{"compound": "magnesium cadmium zinc oxide Mg2CdZn5O8", "space_group": "Cm, No. 8", "system": "+0.5% (001) biaxial strain", "method": "PBEsol", "CBM effective mass [mₑ]": 0.18}